Computed values

According to r2SCAN, Ba2Ni5Ge4 [C2/m, monoclinic] has a colour CIELAB (L*) of 74, a colour CIELAB (a*) of 1, a colour CIELAB (b*) of 10 and a colour CIELAB (C*) of 10.